Simulation summary

* tetragonal STO [I4/mcm], Rh dopant on a Ti site, charge +1, spin 1, about C1 symmetry, nucleus: Rh with 6 O at 1.86 to 1.99 Å, part of the defect and with the most spin: r2SCAN on HSE06 geometries (remark: transition-metal guests' couplings missed their lab check; some of the distortion may be the host's own; the orbital term is left out, and may be large) isotropic ¹⁰³Rh hyperfine coupling a 34.3 MHz, anisotropic ¹⁰³Rh hyperfine constant b (A∥ = a + 2b) -9.29 MHz